Computed values

When N on O's site next to interstitial H in anatase TiO2 (space group I41/amd) (charge +1, spin 1/2, about Cs symmetry, nucleus: Ti with 5 O at 1.87 to 1.99 Å and 1 N at 2.07 Å, 2.07 Å from the atom with the most spin, mean of 2 alike) is calculated with HSE (remark: this charge is never the stable one), the isotropic HFCC of titanium-47 is 3.09 MHz, the dipolar hyperfine constant T for ⁴⁷Ti (A∥ = a_iso + 2T) is 0.21 MHz, the e²qQ/h of ⁴⁷Ti is -19.2 MHz, the nuclear quadrupole coupling asymmetry η is 0.70, the net spin within the atom's Voronoi cell is -0.024 electrons and the s-projected spin magnetization within the atom's PAW sphere is -0.001 electrons.